r2SCAN+rVV10 run on (100) surface of β (C2/m) Ga2O3, Δμw = -1.0 eV relative to an isolated H2O molecule at 0 K, most stable of the terminations sampled (remark: not checked against measurements) finished: excess surface energy = 0.89 J/m2, surface water coverage = 0 H2O per nm²